DFT results

With transition-state theory on rev-vdW-DF2//r2SCAN+rVV10 (no better than guessing on published processes), we obtain for the initial uptake of bis(cyclopentadienyl)dimethylhafnium after the inhibitor butanal (100 Pa; a layer with a one-molecule gap in each cell wherever it stays) on clean W(110) vs. a-Si$_3$N$_4$ bearing 4.3 NH$_2$/nm² and 4.3 NH/nm² (partial pressure of the precursor: 10 Pa) (remark: this method missed its lab check on sticking probabilities; first steps on ideal surfaces, not a film's selectivity; one patch of a glass that a learned potential made; the limits are for a further step that takes 1 s or no time; the slab has a lower form; this approach missed its lab check on selectivity; uptake on W(110) is rough) a lower bound on log10(r$_{uptake}$ on W(110) / r$_{uptake}$ on Si$_3$N$_4$) at 350 °C of 2.5 and an upper bound on log10 of the uptake-rate ratio, W(110) to Si$_3$N$_4$, at 350 °C of 4.2.